{"compound": "ZnNi3F8", "space_group": "R-3", "method": "r2SCAN+U", "remark": "the magnetic order is undecided", "maximum atomic magnetic moment μ_max [μB]": 1.76, "μ_0M_s [T]": 0.19, "energy of the lowest non-ferromagnetic order relative to the ferromagnetic state [meV per magnetic atom]": -7}